Computed values

When the reaction [C4H10O3Si]H* + Hf(NMe2)4 → [C4H10O3Si]Hf(NMe2)3* + HNMe2 (Hf(NMe2)4 = tetrakis(dimethylamido)hafnium) at a full inhibitor layer of butyltrihydroxysilane (bound by Si(nBu)(OH)3 + OH* → SiC4H11O3* + H2O; 4.2 per nm²), less one molecule per cell, on amorphous HfO2 surface with an OH density of 6.7 nm⁻² (supercell area 1.19 nm², p_gas = 10 Pa) is calculated with transition-state theory on r²SCAN+rVV10 (remark: not checked against measurements; one patch of a glass that a learned potential made; the reference layer relaxed to a lower form; with estimated vibrations), the log10 of the net rate per site in s⁻¹, ignoring competing reactions (150 °C) is 4.0, the log10 of the net rate per site in s⁻¹, ignoring competing reactions (250 °C) is 2.9 and the log10 of the net rate per site in s⁻¹, ignoring competing reactions (350 °C) is 1.7.